Calculated properties

- the gas-phase dissociative electron attachment e⁻ + GeMe2(NH2) → GeMe(NH2)⁻ + CH3: CCSD(T)//ωB97X-D3(BJ) (remark: not checked against measurements) Eth (thermochemical, 0 K) 1.49 eV
- CdI2-type HfS2, Ge_Hf defect: r²SCAN+rVV10 Bader charge on Ge for defect charge state q = +2 1.42 e, Bader charge on Ge for defect charge state q = 0 1.44 e, Bader charge on Ge for defect charge state q = -1 1.23 e, Bader charge on Ge for defect charge state q = -2 1.00 e
- interstitial H in amorphous In-Ga-Zn oxide (In:Ga:Zn = 1:3:6), 154-atom sample no. 4: DD-PBE0 + transition-state theory with r²SCAN prefactors (remark: a learned potential made the glass; the activation energy is too high, to judge by measurements) activation energy of diffusion for the defect in the +1 charge state, 100–400 °C 1.04 eV, log10 D0 (cm²/s), q = +1, 100–400 °C -1.3
- P adatom overlayer on Cu(111), lateral cell area: 0.9 nm²: optB88-vdW//rev-vdW-DF2 adlayer formation energy per adsorbate at 1.1/nm², with gaseous PH3 and H2 as reference states -0.44 eV, adlayer formation energy per adsorbate at 4.4/nm², with gaseous PH3 and H2 as reference states -0.62 eV, adlayer formation energy per adsorbate at 6.7/nm², with gaseous PH3 and H2 as reference states -0.61 eV, adlayer formation energy per adsorbate at 8.9/nm², with gaseous PH3 and H2 as reference states -0.60 eV, adlayer formation energy per adsorbate at 11.1/nm², with gaseous PH3 and H2 as reference states -0.54 eV, adlayer formation energy per adsorbate at 13.3/nm², with gaseous PH3 and H2 as reference states -0.51 eV
- gas-phase dissociative ionization e⁻ + Mo(NtBu)(OH) → Mo(OH)⁺ + NtBu + 2 e⁻: PBE0-D3(BJ)//ωB97X-D3(BJ) (remark: not checked against measurements) Eth (thermochemical, 0 K) 12.28 eV
- transformation of H2O plus SiH2(OH)(SiH2OH) into SiH2(OH)2 plus SiH3(OH) under aqueous conditions, 1 M in pure H2O, no dissociation, no explicit solvent waters: DLPNO-CCSD(T)/CBS//B3LYP-D4 plus ωB97M-V/SMD solvation (remark: checked against only a few measurements) free energy of reaction ΔGr (T = 25 °C) -124.3 kJ mol⁻¹
- gas-phase reaction ZnCl2(OH2) → ZnCl2 + H2O: r²SCAN-D4//PBE0-D3(BJ) (remark: not checked against measurements) BDE at 298 K 57.6 kJ mol⁻¹
- amorphous In-Ga-Zn oxide (In:Ga:Zn = 5:1:6), In atom (bonded to 6 O; 3.01 Å from the defect) at interstitial H (charge +1; as a hydroxyl; nearest metals Zn at 2.3 Å, In at 2.4 Å, In at 2.5 Å, Zn at 2.6 Å and In at 3.0 Å): r²SCAN (remark: such values missed their lab check, which had only other elements; a learned potential made the glass; the sign means little, as η is near 1) indium-115 quadrupolar coupling C_Q 202 MHz, quadrupole asymmetry parameter η 0.98
- Sc-doped antipolar orthorhombic Pbca ZrO2 with 6.25% Sc on the cation sites and 1.56% charge-compensating O vacancies on the O sites, lattice-matched to the polar phase's (001) plane under +1% biaxial strain, own minimum-energy orientation, cation disorder from a single Zr30Sc2O63 SQS: LDA (remark: not checked against measurements) calculated band-gap energy (counting any defect levels) 3.5 eV
- C-type Y2O3, vacancy-mediated germanium diffusion on the yttrium sublattice, path: the lowest for long-range travel, charge -2: r²SCAN (remark: a rival form or path lies close; not checked against measurements) diffusion barrier at -1.5% volume change under isotropic (hydrostatic) strain 2.525 eV, diffusion barrier at +1.5% volume change under isotropic (hydrostatic) strain 2.582 eV, migration energy at -2% biaxial strain in the (001) plane for the most favorable orientation 2.382 eV, migration energy at -1% strain under uniaxial stress along [110], most favorable orientation 2.505 eV, migration energy at +1% strain under uniaxial stress along [110], most favorable orientation 2.518 eV
- removal of NH3 from gaseous HfF4(NH3) to leave HfF4: B2GP-PLYP-D3(BJ)//ωB97X-D3(BJ) (remark: not checked against measurements) bond dissociation energy at 0 K 1.06 eV
- gas-phase reaction Hf(CH3O)3Cp + cyclo[CH2SiH2CH2SiH2] → Hf(CH2SiH2CH2SiH2OCH3)(CH3O)2Cp, second reactant: a molecular model of a carbosilane ring of two Si; surface modeled: a low-k organosilicate: r²SCAN-D4//ωB97X-D3(BJ) (remark: not checked against measurements; the new group bends back onto the metal, which a surface may not allow; the bond is only partly broken in the product) H(products) − H(reactants) at 298 K -52.5 kJ mol⁻¹